Computed values

crystal & system & functional & remark & result \\
\hline
clean (101̄0) facet of GaN & ordered monolayer of the carboxylic acid C13H10O2 (R-COOH → RCOO* + H*, R = biphenyl-4-yl, H* on a surface anion), 2-molecule cell, 2.43 molecules/nm² & optB88-vdW on rev-vdW-DF2 geometries & not checked against measurements & ΔE_rxn per molecule (vs uncoated surface + gas, negative if favourable) -4.36 eV \\
bare RuAl(110) & ordered monolayer of the alcohol C8H18O (R-OH → RO* + ½ H2, R = octyl), 3.99 molecules per nm², 1 per cell & rev-vdW-DF2 & not checked against measurements; r2SCAN+rVV10's magnetism here may be an artefact & ΔE_rxn per molecule (vs uncoated surface + gas, negative if favourable) -1.68 eV; ΔE_rxn per unit area (vs uncoated surface + gas, negative if exothermic) -6.7 eV/nm²; work function of the unfunctionalized surface 4.95 eV \\
pristine Ag(111) & ordered monolayer of the phosphonic acid C11H23O3P (R-PO(OH)2 → RPO3H* + ½ H2, R = undec-10-enyl), 1-molecule cell, 3.47 molecules/nm² & rev-vdW-DF2 & not checked against measurements & ΔE_rxn per molecule (vs uncoated surface + gas, negative if favourable) -1.88 eV; ΔE_rxn per unit area (vs uncoated surface + gas, negative if exothermic) -6.5 eV/nm²; work function of the unfunctionalized surface 4.81 eV \\
bare m-ZrO₂(001) surface & ordered monolayer of the alcohol C10H5F17O (R-OH → RO* + H*, R = 1H,1H,2H,2H-perfluorodecyl, H* on a surface anion), 1-molecule cell, 1.86 molecules/nm² & rev-vdW-DF2 & not checked against measurements; the surface may rebuild to a lower form; the reference surface relaxed to a lower form & ΔE_rxn per molecule (vs uncoated surface + gas, negative if favourable) -2.82 eV; ΔE_rxn per unit area (vs uncoated surface + gas, negative if exothermic) -5.3 eV/nm² \\
α-quartz SiO2(10-10) with 7.6 vicinal silanols per nm² & ordered monolayer of the silanetriol C4H12O3Si (O-H* + R-Si(OH)3 → O-Si(OH)2R* + H2O, R = butyl), 3.82 molecules per nm², 1 per cell & r²SCAN+rVV10 on rev-vdW-DF2 geometries & not checked against measurements; the silanes aren't cross-linked & ΔE_rxn per molecule (vs uncoated surface + gas, negative if favourable) -0.90 eV \\
clean (101̄0) facet of AlN & ordered monolayer of the carboxylic acid C9H18O2 (R-COOH → RCOO* + H*, R = octyl, H* on a surface anion), 2-molecule cell, 2.59 molecules/nm² & r²SCAN+rVV10 on rev-vdW-DF2 geometries & not checked against measurements & ΔE_rxn per molecule (vs uncoated surface + gas, negative if favourable) -5.35 eV \\
pristine Ir(111) & ordered monolayer of the thiol C7H8S (R-SH → RS* + ½ H2, R = benzyl), 2-molecule cell, 4.49 molecules/nm² & BEEF-vdW on rev-vdW-DF2 geometries & not checked against measurements; a thicker slab probably binds a little more strongly & ΔE_rxn per molecule (vs uncoated surface + gas, negative if favourable) -1.50 eV \\
bare hexagonal La2O3(0001) & ordered monolayer of the amine C10H6F17N (R-NH2 → RNH2*, R = 1H,1H,2H,2H-perfluorodecyl), 3.74 molecules per nm², 2 per cell & r²SCAN+rVV10 on rev-vdW-DF2 geometries & not checked against measurements & ΔE_rxn per molecule (vs uncoated surface + gas, negative if favourable) -1.57 eV \\
bare rutile SnO2(110) & ordered monolayer of the amine C12H27N (R-NH2 → RNH2*, R = dodecyl), 2.33 molecules per nm², 1 per cell & rev-vdW-DF2 & not checked against measurements; sensitive to the slab's thickness & ΔE_rxn per molecule (vs uncoated surface + gas, negative if favourable) -2.88 eV; ΔE_rxn per unit area (vs uncoated surface + gas, negative if exothermic) -6.7 eV/nm² \\
pristine Cu(100) & ordered monolayer of the thiol C11H25NS (R-SH → RS* + ½ H2, R = 11-aminoundecyl), 2-molecule cell, 4.51 molecules/nm² & r²SCAN+rVV10 on rev-vdW-DF2 geometries & not checked against measurements; without the metal adatoms that real thiolates bind & ΔE_rxn per molecule (vs uncoated surface + gas, negative if favourable) -2.68 eV \\
pristine Au(111) & ordered monolayer of the alkyne C6H10 (R-C≡CH → RCC* + ½ H2, R = butyl), 2-molecule cell, 5.49 molecules/nm² & BEEF-vdW on rev-vdW-DF2 geometries & not checked against measurements; without the herringbone reconstruction & ΔE_rxn per molecule (vs uncoated surface + gas, negative if favourable) 0.48 eV; work function of the unfunctionalized surface 5.37 eV \\
bare Ni(111) & ordered monolayer of the alcohol C8H18O (R-OH → RO* + ½ H2, R = octyl), 3.85 molecules per nm², 1 per cell & optB88-vdW on rev-vdW-DF2 geometries & not checked against measurements & ΔE_rxn per molecule (vs uncoated surface + gas, negative if favourable) -1.50 eV \\